First-principles data

[AM05] TiRuIrSn (I-4m2), neutral Ir-on-Ru antisite, 32-atom cell: electronic DOS in a window of about ±0.4 eV centered on the Fermi energy = 0.407 states/eV per atom
[rVV10] Zr₂TaS₅Te (Cm): electronic DOS in a window of about ±0.4 eV centered on the Fermi energy = 0.430 states/eV per atom, VRH shear modulus G = 20.82 GPa, polycrystalline Young's modulus (Hill) = 51.98 GPa, ω_max(Γ) of the simulation cell = 330.6 1/cm, Hill-averaged Poisson ratio = 0.248
[HISS] IrIn5 (Pmma): electronic DOS in a window of about ±0.4 eV centered on the Fermi energy = 0.285 states/eV per atom
[HISS] PdPt₂Sb₂ (R-3m), In at the Sb position, 1 in 14: electronic DOS in a window of about ±0.4 eV centered on the Fermi energy = 0.292 states/eV per atom
[r2SCAN+D3(BJ)] YZr4N4 (I4/m), C substituting for N, 1 in 16: electronic DOS in a window of about ±0.4 eV centered on the Fermi energy = 0.322 states/eV per atom
[r2SCAN+SOC] BaMgAuAg (R3m), neutral Mg monovacancy, 32-atom cell: electronic DOS in a window of about ±0.4 eV centered on the Fermi energy = 0.463 states/eV per atom
[PBEsol] PdRh₃Ni (Cm): electronic DOS in a window of about ±0.4 eV centered on the Fermi energy = 1.608 states/eV per atom, ΔE_mix vs. I4/m Rh₄Ni and I4/m Pd₄Ni = 41.09 meV atom⁻¹
[BEEF-vdW] RuB (P-6m2), Zn substituting for Ru, 12.5% Zn: electronic DOS in a window of about ±0.4 eV centered on the Fermi energy = 0.261 states/eV per atom
[HSEsol] Hf₃Te₂ (I4/mmm), Sc at the Hf position (10-fold site), 1 in 15: electronic DOS in a window of about ±0.4 eV centered on the Fermi energy = 0.421 states/eV per atom
[LDA] Mg₂VO₄ (Fd-3m), Ga at the vanadium position, 1 in 4: electronic DOS in a window of about ±0.4 eV centered on the Fermi energy = 0.296 states/eV per atom, spin polarization near the Fermi level = 81.08 %, net magnetic moment of the simulation cell (spin only) = 2.007 μ_B, highest spin magnetic moment among all atomic sites = 0.710 μ_B
[MS-PBEl] Sc4C2SbTe (P-6m2), neutral Te vacancy, 32-atom cell: electronic DOS in a window of about ±0.4 eV centered on the Fermi energy = 0.384 states/eV per atom
[WC] Ti4Pt3 (R-3), Hf substituting for Ti (site 2 of 3), 1 in 16: electronic DOS in a window of about ±0.4 eV centered on the Fermi energy = 1.079 states/eV per atom
[HSE06] LaTiO3 (R-3c), Cl substituting for O, 1 in 18: electronic DOS in a window of about ±0.4 eV centered on the Fermi energy = 0.211 states/eV per atom
[PBEsol] SrRhF₆ (R-3m): electronic DOS in a window of about ±0.4 eV centered on the Fermi energy = 0.626 states/eV per atom, spin polarization near the Fermi level = -57.43 %, highest spin magnetic moment among all atomic sites = 0.572 μ_B
[HSE06] NdRu₂Si₂ (I4/mmm): electronic DOS in a window of about ±0.4 eV centered on the Fermi energy = 0.368 states/eV per atom, spin polarization near the Fermi level = -2.78 %, highest spin magnetic moment among all atomic sites = 3.041 μ_B; vs experimental value: ordered moment = 3.23 μB (for Nd, amplitude of sine-wave modulation, below 26 K, neutron diffraction)
[SOGGA] cubic rhenium trioxide (Pm-3m), P at the O position, 1 in 24: electronic DOS in a window of about ±0.4 eV centered on the Fermi energy = 0.281 states/eV per atom
[HSE06] Sn₂Si₇C (R3m), neutral Sn monovacancy (next to 3 C and 1 Si), 40-atom cell: electronic DOS in a window of about ±0.4 eV centered on the Fermi energy = 0.138 states/eV per atom
[HSE12s] Ag7AuAlGeSb (Cm): electronic DOS in a window of about ±0.4 eV centered on the Fermi energy = 0.260 states/eV per atom
[HISS] SrLaNiO4 (Cmcm), Y substituting for La, 1 in 4 (remark: doubtful: the cell isn't fully relaxed): electronic DOS in a window of about ±0.4 eV centered on the Fermi energy = 0.000 states/eV per atom, net magnetic moment of the simulation cell (spin only) = 4 μ_B, highest spin magnetic moment among all atomic sites = 1.678 μ_B
[rVV10] delafossite PdCoO2 (R-3m), Bi substituting for Co, 14.3% Bi: electronic DOS in a window of about ±0.4 eV centered on the Fermi energy = 0.402 states/eV per atom
[PBEsol] Co₂GaGe (Fm-3m): electronic DOS in a window of about ±0.4 eV centered on the Fermi energy = 0.549 states/eV per atom, spin polarization near the Fermi level = 7.57 %, highest spin magnetic moment among all atomic sites = 0.608 μ_B
[r2SCAN] Ba₂Au₃AgGa₄ (C222), Ca at the Ba position, 1 in 6: electronic DOS in a window of about ±0.4 eV centered on the Fermi energy = 0.486 states/eV per atom
[PBEsol] V5B2P (I4/mcm), neutral P vacancy, 32-atom cell: electronic DOS in a window of about ±0.4 eV centered on the Fermi energy = 0.556 states/eV per atom
[SCAN+rVV10] Ni₃InSnS₂ (R-3m): electronic DOS in a window of about ±0.4 eV centered on the Fermi energy = 0.437 states/eV per atom
[PBEsol] Ba4Ga3Ge (Pmm2), neutral Ga vacancy (site 2 of 3), 32-atom cell: electronic DOS in a window of about ±0.4 eV centered on the Fermi energy = 0.915 states/eV per atom
[HSE03] Sc₄PAsBi₂ (P2/m): electronic DOS in a window of about ±0.4 eV centered on the Fermi energy = 0.225 states/eV per atom
[r2SCAN] La₂VPt₃Si₄ (P-4m2), Zn at the Si position (site 2 of 3), 1 in 16: electronic DOS in a window of about ±0.4 eV centered on the Fermi energy = 0.474 states/eV per atom, spin polarization near the Fermi level = 5.74 %, highest spin magnetic moment among all atomic sites = 2.061 μ_B
[OFR2] HfTi₄N₄ (I4/m), neutral Ti monovacancy, 36-atom cell: electronic DOS in a window of about ±0.4 eV centered on the Fermi energy = 0.417 states/eV per atom
[r2SCAN] BaSi₂ (barium disilicide) (P6/mmm), neutral Zn interstitial, 36-atom cell: electronic DOS in a window of about ±0.4 eV centered on the Fermi energy = 0.476 states/eV per atom
[r2SCAN+D3(BJ)] Cu₉Al₂Ge (P4/mmm): electronic DOS in a window of about ±0.4 eV centered on the Fermi energy = 0.280 states/eV per atom
[PBEsol] Ni3Sb (Pm-3n), neutral Sb vacancy, 32-atom cell (remark: doubtful: the average over energy may be far from the value at the Fermi level itself, and can even change the other way): electronic DOS in a window of about ±0.4 eV centered on the Fermi energy = 1.439 states/eV per atom
[LDA] Ni₃Al₂ (Fdd2), Pt at the Ni position (site 1 of 2), 1 in 18: electronic DOS in a window of about ±0.4 eV centered on the Fermi energy = 0.612 states/eV per atom